When Sc2TaC2 [C2/c] is calculated with MS-B86bl (remark: doubtful: it includes the strain energy of another functional's geometry), the heat of formation is -0.63 eV per atom.
We ran PET-OMAD-S (machine-learned potential) on MoPt3Pd3 [P63/m] and found that its heat of formation is -0.21 eV per atom.
We ran DFT (PBEsol) on Sc2Fe2CSn2 [C2/m] and found that its heat of formation is -0.42 eV per atom.
When BiSb3Te6 [Imm2] is calculated with SevenNet-l3i5 (machine-learned potential), the heat of formation is -0.04 eV per atom.
We ran WC on ZnSn4 [Ccce] (remark: doubtful: it includes the strain energy of another functional's geometry) and found that its heat of formation is 0.06 eV per atom.
When LaYGe3 [Cmcm] is calculated with DFT (PBEsol), the heat of formation is -0.81 eV per atom.
When K5PtAuO2 [P4/mmm] is calculated with r2SCAN+rVV10 (remark: doubtful: it includes the strain energy of another functional's geometry), the heat of formation is -0.84 eV per atom.
We ran DFT (r2SCAN) on ordered Hf3.5Zr0.5C2SO [Pm] and found that its heat of formation is -1.72 eV per atom.
We ran SevenNet-l3i5 (machine-learned potential) on Y8FeSb3Te4 [R-3m] and found that its heat of formation is -1.11 eV per atom.
When ordered NbMnNiAl0.25Ga0.75 [P-43m] is calculated with DFT (PBEsol), the heat of formation is -0.23 eV per atom.
We ran DFT (r2SCAN) on ordered Ba0.5Sr1.5SnO4 [Amm2] and found that its heat of formation is -2.66 eV per atom.
When Ba2PdSn6 [P-3m1] is calculated with r2SCAN-L (remark: doubtful: it includes the strain energy of another functional's geometry), the heat of formation is -0.53 eV per atom.
When NbIr4Al5 [P4/mmm] is calculated with PET-OMat-S (machine-learned potential), the heat of formation is -0.82 eV per atom.
We ran MS-PBEl on CsKUBr6 [F-43m] (remark: doubtful: it includes the strain energy of another functional's geometry) and found that its heat of formation is -1.56 eV per atom.
When an isolated sheet of GaSBr [Pmn21] (1L nanosheet) is calculated with MACE-MPA-0+D3(BJ) (machine-learned potential), the heat of formation is -0.91 eV per atom.
When In2PBi [I-42d] is calculated with PET-OMat-S+D3(BJ) (machine-learned potential), the heat of formation is -0.01 eV per atom.
We ran DFT (PBEsol) on Ba2AuCu [R3m] and found that its heat of formation is -0.35 eV per atom.
We ran MACE-MPA-0 (machine-learned potential) on LaYSc8Ni10 [I4/mmm] and found that its heat of formation is -0.44 eV per atom.
We ran DFT (r2SCAN) on Rb2LiIrH6 [P-3m1] and found that its heat of formation is -0.52 eV per atom.
We ran DFT (r2SCAN) on In5CP4 [I4/m] and found that its heat of formation is 0.25 eV per atom.
We ran DFT (LDA) on ordered Sn0.25Ge0.75O [P1] (remark: doubtful: it includes the strain energy of another functional's geometry) and found that its heat of formation is -1.39 eV per atom.
We ran DFT (r2SCAN) on VW2GeSi5 [Fmm2] and found that its heat of formation is -0.27 eV per atom.
When Pd4CuAl3 [P4/mmm] is calculated with hybrid DFT (HSE06) (remark: doubtful: it includes the strain energy of another functional's geometry), the heat of formation is -0.90 eV per atom.
We ran MS2 on ordered WGe0.75Si1.25 [Amm2] (remark: doubtful: it includes the strain energy of another functional's geometry) and found that its heat of formation is -0.12 eV per atom.